Calculated properties

| Crystal | Symmetry | Case | Method | Remark | Result |
|---|---|---|---|---|---|
| Si5C2Ge3 | R3m | - | GFN1-xTB (tight binding) | - | density of states within about 0.2 eV of the Fermi level 0.100 states/eV per atom |
| Ba2ZrNbO6 | Fm-3m | at 2 GPa | optB88-vdW | - | density of states within about 0.2 eV of the Fermi level 0.220 states/eV per atom |
| trigonal Ge2SiSn3 | P3m1 | - | DFT-LDA | - | density of states within about 0.2 eV of the Fermi level 0.034 states/eV per atom |
| tetragonal AgCaSn3 | I4mm | - | PBEsol+U | - | density of states within about 0.2 eV of the Fermi level 0.362 states/eV per atom |
| vacancy-ordered double perovskite Cl6Rb2W | - | - | DFT (r2SCAN) | - | density of states within about 0.2 eV of the Fermi level 1.285 states/eV per atom |
| Sc2IrPd | P4/mmm | - | rev-vdW-DF2 | - | density of states within about 0.2 eV of the Fermi level 0.518 states/eV per atom; mean Fermi velocity 5.242 10⁵ m/s |
| orthorhombic Ni2W | Immm | +1% biaxial strain in the (001) plane | DFT (r2SCAN) | - | density of states within about 0.2 eV of the Fermi level 0.570 states/eV per atom; mean Fermi velocity 4.406 10⁵ m/s; energy relative to the unstrained cell 3.940 meV/atom; mean in-plane stress, positive in tension 5.104 GPa |
| Ca3ZnAl3Ga2 | P-62m | on the lattice of Ca3ZnAl3Sn2 | DFT (PBEsol) | - | density of states within about 0.2 eV of the Fermi level 0.478 states/eV per atom |
| orthorhombic Ge2NiPd | Pmc2_1 | on the lattice of CoNiGe2 | r2SCAN+rVV10 | - | density of states within about 0.2 eV of the Fermi level 0.254 states/eV per atom |
| tetragonal AuNiSn | I4/mmm | - | hybrid DFT (HSE06) | - | density of states within about 0.2 eV of the Fermi level 0.447 states/eV per atom |
| triclinic AuCl6Zr | P-1 | - | DFT (PBEsol) | - | density of states within about 0.2 eV of the Fermi level 0.566 states/eV per atom |
| cubic Ni4PtZr | F-43m | at 2.5 GPa | vdW-DF2 | - | density of states within about 0.2 eV of the Fermi level 1.133 states/eV per atom |
| rhombohedral AsSc2Se | R-3m | on the lattice of Sc2AsS | hybrid DFT (HSE06) | - | density of states within about 0.2 eV of the Fermi level 0.312 states/eV per atom; mean Fermi velocity 7.371 10⁵ m/s |
| tetragonal AgCLu2Ru | P4/mmm | on the lattice of La2RuAgC | HISS | - | density of states within about 0.2 eV of the Fermi level 0.421 states/eV per atom |
| orthorhombic HfN4TaTi2 | Cmmm | on the lattice of HfZrTi2N4 | TM | - | density of states within about 0.2 eV of the Fermi level 0.446 states/eV per atom |
| SrScGa | P4/nmm | on the lattice of SrScSn | DFT (r2SCAN) | - | density of states within about 0.2 eV of the Fermi level 0.548 states/eV per atom |
| NbWAl | I4mm | - | SOGGA | - | density of states within about 0.2 eV of the Fermi level 0.501 states/eV per atom; mean Fermi velocity 3.907 10⁵ m/s; Drude plasma energy (mean over directions) 3.694 eV; Drude plasma energy (in the basal plane) 3.482 eV; Drude plasma energy (along c) 4.086 eV; resistivity times mean free path, ρλ (mean over directions) 17.03 10⁻¹⁶ Ω m² |
| hexagonal C2InNb4Se | P-6m2 | - | DFT-LDA | - | density of states within about 0.2 eV of the Fermi level 0.428 states/eV per atom |
| tetragonal GeTiZr | P4/nmm | - | DFT-LDA | doubtful: the average over energy may be far from the value at the Fermi level itself, and can even change the other way | density of states within about 0.2 eV of the Fermi level 0.833 states/eV per atom |
| tetragonal BaMoN2 | P4/nmm | - | SCAN | - | density of states within about 0.2 eV of the Fermi level 0.936 states/eV per atom |
| orthorhombic Mo2NZr | Cmmm | - | rev-vdW-DF2 | - | density of states within about 0.2 eV of the Fermi level 0.848 states/eV per atom; mean Fermi velocity 3.340 10⁵ m/s |
| tetragonal MgSi2SrZn | I-4m2 | on the lattice of SrAgZnSi2 | DFT-LDA | - | density of states within about 0.2 eV of the Fermi level 0.247 states/eV per atom |
| tetragonal Al4FeMn3 | P4/mmm | -1.5% biaxial strain in the (110) plane | PBEsol+SOC | - | density of states within about 0.2 eV of the Fermi level 0.743 states/eV per atom; largest spin moment on one atom 1.982 μB; largest orbital moment on one atom, in size 0.051 μB |
| tetragonal AgTi2Zr | P4/mmm | - | DFT (r2SCAN) | - | density of states within about 0.2 eV of the Fermi level 0.920 states/eV per atom; mean Fermi velocity 2.287 10⁵ m/s; Drude plasma energy (mean over directions) 3.035 eV; Drude plasma energy (in the basal plane) 3.162 eV; Drude plasma energy (along c) 2.763 eV; resistivity times mean free path, ρλ (mean over directions) 16.30 10⁻¹⁶ Ω m² |
| cubic IrNiW6 | Pm-3 | - | SCAN | - | density of states within about 0.2 eV of the Fermi level 1.080 states/eV per atom |
| tetragonal AuGaNi2 | P4/mmm | +1.2% biaxial strain in the (001) plane | r2SCAN-L | - | density of states within about 0.2 eV of the Fermi level 0.424 states/eV per atom; mean Fermi velocity 2.395 10⁵ m/s; energy relative to the unstrained cell 1.096 meV/atom; mean in-plane stress, positive in tension 1.965 GPa |
| tetragonal Ag3In2Zn | P4/mmm | on the lattice of Mg3ZnIn2 | optB88-vdW | - | density of states within about 0.2 eV of the Fermi level 0.334 states/eV per atom |
| trigonal HfSeTe | P3m1 | at 3 GPa | hybrid DFT (HSE06) | - | density of states within about 0.2 eV of the Fermi level 0.077 states/eV per atom |
| Hf3Ni | P4/mmm | - | DFT (PBEsol) | - | density of states within about 0.2 eV of the Fermi level 0.888 states/eV per atom; mean Fermi velocity 3.153 10⁵ m/s; shear modulus (Hill average) 58.30 GPa; Young's modulus (Hill average) 152.4 GPa; elastic constant C11 226.6 GPa; elastic constant C12 77.27 GPa |
| Pd3Si2 | R-3m | -2.4% biaxial strain in the (0001) plane | hybrid DFT (HSE06) | - | density of states within about 0.2 eV of the Fermi level 0.315 states/eV per atom; mean in-plane stress, positive in tension -6.770 GPa |
| CaAuAs | P-6m2 | +1.5% uniaxial strain along [1-100] | optPBE-vdW | - | density of states within about 0.2 eV of the Fermi level 0.263 states/eV per atom; mean Fermi velocity 3.870 10⁵ m/s; energy relative to the unstrained cell 1.141 meV/atom; uniaxial stress, positive in tension 0.982 GPa |
| tetragonal YC2 | I4/mmm | -1% uniaxial strain along [110] | DFT (PBEsol) | - | density of states within about 0.2 eV of the Fermi level 0.253 states/eV per atom; mean Fermi velocity 9.364 10⁵ m/s; energy relative to the unstrained cell 0.968 meV/atom; uniaxial stress, positive in tension -2.334 GPa |